Calculated properties

Q: What does r²SCAN+rVV10 give for CsMnScS3 (Cmcm)?
A: The Cs 5p electron count per atom (filled states) is 6.0, the centre of gravity of the occupied Cs 5p states with respect to the top of the valence band is -8.14 eV, the Mn 3d electron count per atom (filled states) is 5.4, the centre of gravity of the occupied Mn 3d states with respect to the top of the valence band is -2.40 eV, the Sc 3d electron count per atom (filled states) is 1.6 and the S 3p electron count per atom (filled states) is 5.0.

Q: What does r²SCAN give for ScTi2AuN (P4/mmm)?
A: The orbital-resolved DOS at E$_{F}$ for Sc 3d (eV⁻¹ per Sc atom) is 0.22, the orbital-resolved DOS at E$_{F}$ for Ti 3d (eV⁻¹ per Ti atom) is 0.54, the orbital-resolved DOS at E$_{F}$ for Au 5d (eV⁻¹ per Au atom) is 0.059 and the orbital-resolved DOS at E$_{F}$ for N 2p (eV⁻¹ per N atom) is 0.024.